DFT results

Compound; Space group; Case; Method; Remark; Result
amorphous HfO2 with 6.7 OH per nm²; -; "reaction O-[C6H11]* + Ru(EtCp)2 → O-Ru(EtCp)* + [C6H11]EtCp (Ru(EtCp)2 = bis(ethylcyclopentadienyl)ruthenium) at a full inhibitor layer of 3-hexyne (bound by hexyne + H* → C6H11*; 2.5 per nm²), 1.19 nm² cell"; optB88-vdW//r2SCAN+rVV10; "not checked against measurements; one patch of a glass that a learned potential made; the separated products may be too high"; reaction energy (from the separated reactants to the separated products) 2.48 eV
P21/c ZrO₂ with 12.5% of the cations replaced by Te; -; fully relaxed, single Zr₂₈Te₄O₆₄ SQS; LDA; not checked against measurements; "shortest edge of the pseudocubic cell 5.131 Å; middle edge of the pseudocubic cell 5.176 Å; longest edge of the pseudocubic cell 5.318 Å"
gaseous ZrCl2(OEt); -; name: dichloro(ethoxo)zirconium; binary-encounter-Bethe (BEB) theory on Hartree-Fock orbitals with an ωB97M-V threshold; "not checked against measurements; Hartree-Fock's electronic state may differ from DFT's"; "total electron-impact ionization cross section at 8 eV 0.0977 Å²; total electron-impact ionization cross section at 10 eV 0.388 Å²; total electron-impact ionization cross section at 12 eV 0.638 Å²; total electron-impact ionization cross section at 15 eV 2.29 Å²; total electron-impact ionization cross section at 20 eV 6.13 Å²; total electron-impact ionization cross section at 30 eV 11.4 Å²"
Ru(cyclo-C(CHCH₃)CHCHCHCHCH)(CH₂CHCHCH₂) adsorbed on the Ru(0001) surface; -; -; r2SCAN+rVV10//rev-vdW-DF2; the same calculation in rev-vdW-DF2 missed its lab check; formation energy (against Ru(s), CH4(g) and H2(g)) 10.01 eV
zincblende ZnSe; -; nickel-for-zinc substitution, net spin moment: 2 μB for charge 0, 1 μB for charge -1; DD-r2SCAN; such values missed their lab check; "vertical emission energy if radiative (electron capture at charge 0) 0.43 eV; vertical photoionization energy (electron release from charge -1) 0.85 eV; vertical emission energy if radiative (hole capture at charge -1) 1.96 eV; vertical photoionization energy (hole release from charge 0) 2.38 eV"
tetragonal WSi₂; I4/mmm; magnesium-for-silicon substitution; r2SCAN; "not checked against measurements; may not be converged with the cell's size"; solution energy (against bulk Mg and bulk Si) 1.17 eV
hydroxylated monoclinic ZrO₂(1̄11) facet bearing 4.5 bridging OH groups per square nanometer; -; "reaction C3H9OSi* + H* → C3H10OSi at a full inhibitor layer of (dimethylamino)trimethylsilane (bound by SiMe3(NMe2) + H* → SiC3H9* + C2H7N; 3.0 per nm²), in-plane cell area 1.33 nm²"; r2SCAN+rVV10; this method missed its lab check on layers' densities and losses; "activation barrier 0.60 eV; reaction energy (to the adsorbed products) 0.59 eV; reaction energy (to the separated products) 2.00 eV; desorption energy of the gaseous product 1.41 eV"
the gas-phase reaction WF6 + SiCl(OSiH3)3 → WClF5 + SiF(OSiH3)3; -; "second reactant: a molecular model of a chloride; surface modeled: silica"; r2SCAN-D4//ωB97X-D3(BJ); not checked against measurements; reaction enthalpy at 298 K -13.7 kJ/mol